Calculated properties

tetragonal Cu4Hg (I4/m, tetragonal) (uniaxial [110] strain of +2%) was studied in hybrid DFT (HSE06), where its volume equals 13.8 Å³ per atom.
Ag2CdSiSe4 (I-42m) (-1% uniaxial strain along [001]) was studied in SevenNet-l3i5+D3(BJ) (machine-learned potential), where its volume equals 25.3 Å³ per atom.
Within DFT (PBEsol), tetragonal Cu2CaSiSe4 (I-42m, tetragonal) is found to have a lowest optical phonon at the zone centre (negative if imaginary) of 24.69 cm⁻¹.
Within DFT (r2SCAN), cubic Pt3Mo (Pm-3m, cubic) (fixed CrPt3 cell) is found to have a net moment of 0.51 μB per atom.
monoclinic Sn2Pb2SeSTe2 (Pm, monoclinic) was studied in hybrid DFT (HSE06), where its lattice constant a equals 7.598 Å, its lattice constant b equals 4.387 Å, its lattice constant c equals 7.727 Å, its density equals 6.955 g/cm³, its mean distance to the nearest neighbour equals 2.953 Å and its β of the conventional cell equals 109.3 °.
Within OFR2, L11-ordered CuAu (remark: doubtful: it includes the strain energy of another functional's geometry) is found to have an energy relative to the I41/amd structure of 57.41 meV/atom.
L12 TiAl3 (Pm-3m) (+1% biaxial strain in the (001) plane) was studied in DFT (PBEsol), where its volume equals 15.6 Å³ per atom.
cubic NbZrSrBaO6 (F-43m, cubic) was studied in DFT (PBEsol), where its volume equals 13.8 Å³ per atom.